Task: estimate the GGA-PBEsol result for strontium titanium zirconium oxide (Sr2TiZrO6) (space group P4/mmm, no. 123).
Answer: formation energy -3.30 eV per atom

Q: What does r²SCAN+rVV10 give for Fe4Co (space group I4/mmm) (remark: doubtful: it includes the strain energy of another functional's geometry)?
A: The formation energy is -0.10 eV per atom.

Task: estimate the DFT-LDA result for dicesium chromium tetrachloride (space group I4/mmm, no. 139).
Answer: formation energy -1.89 eV per atom

Task: estimate the SCAN result for intermetallic Co2Ag2In3Al3 (space group Pm, no. 6) (remark: doubtful: it includes the strain energy of another functional's geometry).
Answer: formation energy -0.14 eV per atom

Task: estimate the PET-MAD-S 1.6 (machine-learned potential) result for intermetallic ZrPd4AuZn2 (space group R-3m, no. 166).
Answer: formation energy -0.53 eV per atom

In the lab, Mn3O4 (I41/amd) shows a formation enthalpy of -1387.8 kJ/mol (298 K).
Task: estimate the GGA-PBEsol result for manganomanganic oxide (space group Fd-3m, no. 227).
Answer: formation energy -1.56 eV per atom

Q: What does DFT-LDA give for strontium titanium lanthanum oxide (Sr2TiLaO6) (space group Fm-3m, no. 225)?
A: The formation energy is -3.13 eV per atom.

Q: What does revPBE give for MnFe2Pt2Ni7 (space group Pmmm) (remark: doubtful: it includes the strain energy of another functional's geometry)?
A: The formation energy is -0.18 eV per atom.

Q: What does PBE+U give for cesium nickel iron oxide (Cs3NiFeO4) (space group Cmcm, no. 63)?
A: The formation energy is -1.42 eV per atom.

Task: estimate the rev-vdW-DF2 result for ZrTa2SnS8 (space group P2).
Answer: formation energy -1.11 eV per atom

Q: What does GGA-PBEsol give for As3Nb4P (space group C2, no. 5)?
A: The formation energy is -0.84 eV per atom.

Task: estimate the GGA-PBEsol result for BeCOSi (space group Amm2, no. 38).
Answer: formation energy -1.00 eV per atom

Q: What does SevenNet-0 (machine-learned potential) give for half-Heusler AuLuSn?
A: The formation energy is -0.83 eV per atom.

Q: What does GGA-PBEsol give for tantalum tungsten silicide (Ta2WSi3) (space group Cmcm, no. 63)?
A: The formation energy is 0.12 eV per atom.

Q: What does DFT-LDA give for cadmium tin oxide (CdSnO2) (space group Cmc2_1, no. 36) (remark: doubtful: it includes the strain energy of another functional's geometry)?
A: The formation energy is -1.36 eV per atom.

Task: estimate the GGA-PBEsol result for RbAgCuBr4 (space group I-4m2).
Answer: formation energy -0.74 eV per atom